First-principles data

Q: What does LDA give for a 2D slab of Mo1 Te2 (2L, θ = 180°, Te-over-hollow registry)?
A: The electron affinity χ is 4.04 eV.

Q: What does PBE+rVV10L give for a 2D slab of Bi2 Se2 Te1 (parallel-stacked bilayer, Se on top of Bi)?
A: The electron affinity χ is 4.75 eV.